r2SCAN meta-GGA predicts that an O atom (bonded to 1 Ga and 3 Zn; 3.43 Å from the defect) at interstitial H (charge +1; as a hydroxyl; nearest metals Ga at 2.3 Å, Zn at 2.6 Å, Ga at 2.7 Å, Zn at 2.9 Å and Zn at 3.1 Å) in a-GaZnO (Ga:Zn = 1:5) (remark: such values missed their lab check; a learned potential made the glass) has a nuclear quadrupole coupling constant C_Q of ¹⁷O of -2.53 MHz and an EFG asymmetry parameter η of 0.42.
LAK on r2SCAN geometries predicts that an O atom (bonded to 3 Ga; 2.48 Å from the defect) at interstitial H (charge -1; as a hydroxyl; nearest metals Ga at 2.4 Å, In at 2.5 Å, In at 2.8 Å, In at 3.2 Å and Zn at 3.3 Å) in a-InGaZnO4 (cooling rate 3 K/ps) (remark: such values missed their lab check; a learned potential made the glass; it may ionize in a larger cell; metals trap two of the electrons, and in HSE06 such forms are almost never as stable as charge +1; includes a lasting rearrangement of the glass) has a nuclear quadrupole coupling constant C_Q of ¹⁷O of 5.32 MHz.
HSE06 on r2SCAN geometries predicts that an O atom (neighbours Ga at 1.83 Å (which has 4 O), Zn at 1.95 Å (4 O), In at 2.04 Å (6 O); 2.49 Å from the defect) at interstitial H (charge -1; as H on metal; nearest metals Zn at 1.6 Å, Zn at 1.7 Å, Zn at 2.9 Å, In at 2.9 Å and Ga at 3.0 Å) in amorphous InGaZnO_x (In/Ga/Zn molar ratio 5/1/3) (remark: such values missed their lab check; a learned potential made the glass; usually not the lowest form at this charge) has a nuclear quadrupole coupling constant C_Q of ¹⁷O of 5.95 MHz and an EFG asymmetry parameter η of 0.60.
HSE06 on r2SCAN geometries gives an O atom (bonded to 2 In and 1 Ga; 3.08 Å from the defect) at an O vacancy holding one H (charge -1; as H on metal; the missing O was bonded to 2 In, 1 Ga and 1 Zn; nearest metals In at 2.1 Å, Zn at 2.1 Å, Ga at 2.1 Å, In at 2.2 Å and Zn at 3.3 Å) in amorphous In-Ga-Zn oxide (In:Ga:Zn = 2:1:3) (remark: such values missed their lab check; a learned potential made the glass; metals trap two of the electrons, and in HSE06 such forms are almost never as stable as charge +1; includes a lasting rearrangement of the glass) a nuclear quadrupole coupling constant C_Q of ¹⁷O of 5.71 MHz.
r2SCAN with semicore states gives an O atom (bonded to 2 Ga and 2 Zn at 1.85 to 2.12 Å) in a-GaZnO (Ga:Zn = 1:1) (defect-free, quenched sample 2) (remark: such values missed their lab check; a learned potential made the glass) a nuclear quadrupole coupling constant C_Q of ¹⁷O of 2.27 MHz.
HSE06 on r2SCAN geometries gives an O atom (bonded to 1 In, 1 Ga and 2 Zn; 3.28 Å from the defect) at an O vacancy (charge 0; the missing O was bonded to 1 In and 3 Zn; nearest metals In at 1.5 Å, Zn at 1.5 Å, Zn at 2.4 Å, Zn at 2.9 Å and In at 3.5 Å) in amorphous InGaZnO_x (In/Ga/Zn molar ratio 5/1/6) (remark: such values missed their lab check; a learned potential made the glass; it may ionize in a larger cell) a nuclear quadrupole coupling constant C_Q of ¹⁷O of -3.27 MHz.
r2SCAN meta-GGA predicts that an O atom (bonded to 1 In and 2 Ga; 3.20 Å from the defect) at an O vacancy holding one H (charge +1; as H on metal; the missing O was bonded to 2 In and 1 Ga; nearest metals Ga at 1.7 Å, In at 2.1 Å, In at 3.3 Å, In at 3.5 Å and Ga at 3.6 Å) in amorphous InGaZnO_x (In/Ga/Zn molar ratio 2/3/1) (remark: such values missed their lab check; a learned potential made the glass) has a nuclear quadrupole coupling constant C_Q of ¹⁷O of 6.34 MHz and an EFG asymmetry parameter η of 0.46.
HSE06 on r2SCAN geometries predicts that an O atom (bonded to 4 Zn at 1.91 to 2.11 Å) in amorphous InGaZnO_x (In/Ga/Zn molar ratio 1/1/2) (defect-free, quenched sample 1) (remark: such values missed their lab check; a learned potential made the glass) has a nuclear quadrupole coupling constant C_Q of ¹⁷O of 2.28 MHz.
HSE06 on r2SCAN geometries gives an O atom (bonded to 3 In at 2.04 to 2.15 Å) in amorphous InGaZnO_x (In/Ga/Zn molar ratio 10/1/1) (defect-free, quenched sample 1) (remark: such values missed their lab check; a learned potential made the glass) a nuclear quadrupole coupling constant C_Q of ¹⁷O of 4.72 MHz.
HSE06 on r2SCAN geometries predicts that an O atom (bonded to 2 In and 2 Ga; 3.66 Å from the defect) at an O vacancy holding one H (charge +1; as H on metal; the missing O was bonded to 2 In, 1 Ga and 1 Zn; nearest metals Ga at 2.0 Å, Zn at 2.2 Å, In at 2.4 Å, In at 2.6 Å and In at 2.8 Å) in amorphous In-Ga-Zn oxide (In:Ga:Zn = 4:1:1) (remark: such values missed their lab check; a learned potential made the glass) has a nuclear quadrupole coupling constant C_Q of ¹⁷O of 2.87 MHz.
r2SCAN meta-GGA gives an O atom (bonded to 2 Ga and 1 Zn at 1.84 to 2.06 Å) in amorphous InGaZnO_x (In/Ga/Zn molar ratio 1/4/1) (defect-free, quenched sample 1) (remark: such values missed their lab check; a learned potential made the glass) a nuclear quadrupole coupling constant C_Q of ¹⁷O of 6.03 MHz and an EFG asymmetry parameter η of 0.36.
HSE06 on r2SCAN geometries gives an O atom (bonded to 3 Ga; 3.07 Å from the defect) at interstitial H (charge -1; as a hydroxyl; nearest metals Ga at 2.5 Å, Ga at 2.6 Å, Ga at 2.6 Å, Ga at 2.7 Å and Ga at 3.0 Å) in glassy Ga2O3 (remark: such values missed their lab check; a learned potential made the glass; metals trap two of the electrons, and in HSE06 such forms are almost never as stable as charge +1) a nuclear quadrupole coupling constant C_Q of ¹⁷O of 5.53 MHz.
LAK on r2SCAN geometries predicts that an O atom (bonded to 2 In and 1 Ga; 3.18 Å from the defect) at an O vacancy holding one H (charge -1; as H on metal; the missing O was bonded to 1 In, 1 Ga and 1 Zn; nearest metals In at 2.2 Å, In at 2.6 Å, Ga at 3.3 Å, Zn at 3.6 Å and Ga at 3.8 Å) in amorphous InGaZnO_x (In/Ga/Zn molar ratio 2/1/1) (remark: such values missed their lab check; a learned potential made the glass; it may ionize in a larger cell; metals trap two of the electrons, and in HSE06 such forms are almost never as stable as charge +1; includes a lasting rearrangement of the glass) has a nuclear quadrupole coupling constant C_Q of ¹⁷O of 4.19 MHz.
HSE06 on r2SCAN geometries predicts that an O atom (bonded to 3 Ga; 3.48 Å from the defect) at interstitial H (charge -1; as H on metal; nearest metals Ga at 1.7 Å, Zn at 1.7 Å, Ga at 2.5 Å, Zn at 2.7 Å and Ga at 3.0 Å) in amorphous InGaZnO_x (In/Ga/Zn molar ratio 1/2/1) (remark: such values missed their lab check; a learned potential made the glass; usually not the lowest form at this charge; includes a lasting rearrangement of the glass) has a nuclear quadrupole coupling constant C_Q of ¹⁷O of 5.42 MHz.